compound, method, VBO (GaGeTe relative to MoTe2) [eV], CBO (GaGeTe relative to MoTe2) [eV]
α-GaGeTe(0001)/hexagonal MoTe2(0001) heterointerface, r2SCAN+rVV10 with HSE06 band edges, 0.442, 0.0376